wurtzite AlN with Ti on 8.33% of the cation sites and C on 8.33% of the anion sites, stress-free, one quasi-random Al44Ti4C4N44 cell, lowest unconstrained path found for polarization reversal in 48 formula units by HSE06 on r2SCAN+rVV10 geometries => theoretical band gap (at the transition state) 3.7 eV
wz-ZnO with a cation-site Cd concentration of 8.33%, (0001) film at +2% biaxial strain, one quasi-random Zn44Cd4O48 cell by r2SCAN+rVV10 (remark: the same calculation in HSE06 missed its lab check) => theoretical band gap (counting any defect levels) 1.1 eV
zinc- and tin-codoped wurtzite AlN, with 12.5% and 12.5% of cation sites occupied, respectively, stress-free, one quasi-random Al36Zn6Sn6N48 cell, lowest unconstrained path found for polarization reversal in 48 formula units by HSE06 on r2SCAN+rVV10 geometries => theoretical band gap (at the transition state) 2.5 eV
polar Pca2₁ phase of Hf₀.₅Zr₀.₅O₂ with 3.12 cat.% Y and 3.12 cat.% P, stress-free, one quasi-random Hf15Zr15YPO64 cell, uniform polarization reversal through the tetragonal structure by HSE06 on r2SCAN+rVV10 geometries => theoretical band gap (at the transition state) 5.4 eV
5-layer stack of InSe in AbbA BccB CaaC BccB CaaC stacking, sites lettered from the bottom, anions in capitals by HSE06 on r2SCAN+rVV10 geometries (remark: not checked against measurements) => theoretical band gap 1.4 eV
ZrS₂(1L)/Al₂Se₃(1L) stack (polar Al₂Se₃, α-In₂Se₃ prototype), 1×1 on 1×1 cells, the polar layer strained to fit, the polar layer's dipole away from ZrS2, which lies on its sixfold side by r2SCAN+rVV10 (remark: not checked against measurements) => theoretical band gap 1.4 eV
tetragonal (P42/nmc) phase of HfO₂ doped with Tb on 18.8% of cation sites, with 4.69% of the O sites vacant for charge compensation, stress-free, one quasi-random Hf26Tb6O61 cell by HSE06 on r2SCAN+rVV10 geometries (remark: not checked against measurements; the tetragonal cell is distorted, and is tetragonal only on average; nearer to cubic than to tetragonal; 4f levels left out) => theoretical band gap (counting any defect levels) 5.8 eV
zinc blende Al0.75Sc0.25N with Mg on 8.33% of the cation sites and Hf on 8.33% of the cation sites, stress-free, one quasi-random Al28Sc12Hf4Mg4N48 cell by DFT-LDA (remark: the same calculation in HSE06 missed its lab check) => theoretical band gap (counting any defect levels) 2.1 eV
bilayer of GaSe-type GaInSe2 (Se-In-Ga-Se from the bottom) on SnSe2 in AbC AbbA stacking, sites lettered from the bottom, anions in capitals, strained to a common lattice by HSE06 on r2SCAN+rVV10 geometries (remark: not checked against measurements) => theoretical band gap 1.3 eV
o-Hf₀.₅Zr₀.₅O₂ (Pca2₁, polar) with 1.56% of O sites vacant and uncompensated, clamped to the polar phase's (111) plane at 0% biaxial strain, in its own lowest orientation, one quasi-random Hf16Zr16O63 cell by HSE06 on r2SCAN+rVV10 geometries (remark: not checked against measurements) => theoretical band gap (counting any defect levels) 2.4 eV
ZrO₂ (polar orthorhombic, Pca2_1) with Mg on 3.12% of cation sites and O-site vacancies of which 1.56% of O sites are compensating and 1.56% uncompensated, stress-free, one quasi-random Zr31MgO62 cell, uniform polarization reversal with oxygen crossing the cation planes, through Pbcm by HSE06 on r2SCAN+rVV10 geometries => theoretical band gap (at the transition state) 2.2 eV
polar orthorhombic HfO₂ (space group 29) with cation-site Sc at 6.25% and compensating O vacancies on 1.56% of the O sublattice, (111) film at +1% biaxial strain, one quasi-random Hf30Sc2O63 cell by r2SCAN+rVV10 (remark: not checked against measurements) => theoretical band gap (counting any defect levels) 3.9 eV
parallel bilayer of GaSe-type AlTe in AbbA BccB stacking, sites lettered from the bottom, anions in capitals by HSE06 on r2SCAN+rVV10 geometries (remark: not checked against measurements) => theoretical band gap 2.0 eV
polar orthorhombic HfO₂ (space group 29) with cation-site Gd at 12.5% and compensating O vacancies on 3.12% of the O sublattice, clamped to the polar phase's (111) plane at 0% biaxial strain, in its own lowest orientation, one quasi-random Hf28Gd4O62 cell by DFT (PBEsol) (remark: not checked against measurements; 4f levels left out) => theoretical band gap (counting any defect levels) 3.8 eV
calcium and niobium co-doped GaN, hexagonal BN-like polymorph with planarity enforced, 16.7% and 8.33% of cation sites respectively, stress-free, one quasi-random Ga36Ca8Nb4N48 cell by r2SCAN+rVV10 (remark: the same calculation in HSE06 missed its lab check) => theoretical band gap (counting any defect levels) 1.3 eV
1T-CdI₂ bilayer in the AA (AbC AbC) configuration, sites lettered from the bottom, anions in capitals by rev-vdW-DF2 with spin-orbit coupling (remark: not checked against measurements) => theoretical band gap 1.9 eV
polar orthorhombic HfO₂ (space group 29) with cation-site Er at 6.25% and compensating O vacancies on 1.56% of the O sublattice, (111) film at -2% biaxial strain, one quasi-random Hf30Er2O63 cell, lowest unconstrained path found for polarization reversal in 32 formula units by HSE06 on r2SCAN+rVV10 geometries (remark: 4f levels left out) => theoretical band gap (at the transition state) 4.8 eV
gallium and gadolinium co-doped AlN, hexagonal BN-like polymorph with planarity enforced, 8.33% and 8.33% of cation sites respectively, stress-free, one quasi-random Al40Ga4Gd4N48 cell by HSE06 on r2SCAN+rVV10 geometries (remark: this method missed its lab check; 4f levels left out) => theoretical band gap (counting any defect levels) 3.8 eV
antipolar orthorhombic (Pbca) HfO2 with Y on 12.5% of the cation sites and Mo on 6.25% of the cation sites, stress-free, one quasi-random Hf26Y4Mo2O64 cell by DFT (PBEsol) (remark: not checked against measurements) => theoretical band gap (counting any defect levels) 1.8 eV
calcium and tin co-doped GaN, hexagonal BN-like polymorph with planarity enforced, 16.7% and 16.7% of cation sites respectively, stress-free, one quasi-random Ga32Ca8Sn8N48 cell by HSE06 on r2SCAN+rVV10 geometries (remark: this method missed its lab check) => theoretical band gap (counting any defect levels) 1.6 eV
AcBbA BcCaB-stacked bilayer In₂S₃ (α-In₂Se₃ structure) with the tetrahedral sides facing each other, under a vertical pressure of 2 GPa, sites lettered from the bottom, anions in capitals by HSE06 on r2SCAN+rVV10 geometries (remark: not checked against measurements; a layer's own planes slip at some shifts, so it may keep its form only by symmetry) => theoretical band gap 1.9 eV
LaLuO₃ crystallized in a perovskite lattice, (110) film at +2% biaxial strain, space group Pnma by DD-PBE0 on r2SCAN+rVV10 geometries (remark: not checked against measurements; 4f levels left out) => theoretical band gap 7.0 eV
single CuInP₂S₆-type layer of AgLaP₂S₆, relaxed from a polar start, dipole pointing down by HSE06 on r2SCAN+rVV10 geometries (remark: not checked against measurements; another form is lower than the polar one) => theoretical band gap 3.4 eV
monolayer PbSnSeTe in the SnS structure (Sn, Te above, Pb, Se below), relaxed from a polar start by DFT-LDA (remark: not checked against measurements; it has no polar well) => theoretical band gap 0.5 eV